With HSE06 ΔSCF on r²SCAN+rVV10 geometries, we obtain for a surface Al atom (bonded to 3 N, and to C of the adsorbate; 0.2 Å above the adsorbate-free surface's top heavy atom) beside reacted GaEt3 (split into C4H10Ga (on Al and N) and C2H5 (on Al)) on bare (10-10) face of AlN (adsorbed at an areal density of 1.08/nm²) (remark: its lab check passed, but had no case like this; its calibration, in a metal, may not carry over; other products may be lower) an Al 2p3/2 core-level binding energy (CLBE, from the surface's pre-adsorption vacuum level, aligned to one measured peak) of 76.78 eV.
Calculations on a surface Al atom (bonded to 9 Al, and to C of the adsorbate; 0.1 Å above the adsorbate-free surface's top heavy atom) beside reacted Mo(CO)6 (split into C6MoO5 (on Al) and O (on Al)) on Al(111) (clean surface) (adsorbed at an areal density of 0.91/nm²) with r²SCAN ΔSCF on r²SCAN+rVV10 geometries (remark: its lab check passed, but had no case like this; other products may be lower) yield a binding energy of the Al 2p3/2 photoemission line (zero at the Fermi level, calibrated using one measured line) of 72.41 eV, a ΔBE(Al 2p3/2) vs. the substrate peak of -0.24 eV, an initial-state part of BE(Al 2p3/2) − BE(substrate Al 2p3/2) of -0.39 eV and a final-state component of the Al 2p3/2 CLS (referenced to the substrate line) of 0.15 eV.
With PBEsol ΔSCF on r²SCAN+rVV10 geometries, we obtain for a surface Al atom (bonded to 3 O, and to F of the adsorbate; 0.2 Å below the adsorbate-free surface's top heavy atom) beside reacted WF6 (split into F5W (on Al and O) and F (on Al)) on clean amorphous Al2O3 surface (adsorbed at an areal density of 0.90/nm²) (remark: its lab check passed, but had no case like this; one small patch, and a learned potential made the glass; its calibration, in a metal, may not carry over; other products may be lower) an Al 2p3/2 core-level binding energy (CLBE, from the surface's pre-adsorption vacuum level, aligned to one measured peak) of 80.27 eV.